Tl5SbSe6 (C2/m)
functional: r²SCAN+rVV10
mean Bader charge on thallium atoms: 0.64 e
mean Bader charge on antimony atoms: 1.03 e
mean Bader charge on selenium atoms: -0.70 e

Ga₅Rh₄Ni (P4/mmm)
functional: r²SCAN
3d-projected local density of states at the Fermi level per eV per nickel atom: 0.83
4d-projected local density of states at the Fermi level per eV per rhodium atom: 0.47
4s-projected local density of states at the Fermi level per eV per gallium atom: 0.047
4p-projected local density of states at the Fermi level per eV per gallium atom: 0.19